Formula, Symmetry, Functional, Hole DOS effective mass from the HSE06 band structure [mₑ], Weighted electron mobility μ(m*_DOS/m_e)^(3/2) [cm²/(V s)]
3C-carborundum, F4̄3m, "PBEsol, with HSE06's band energies", 2.82, 1300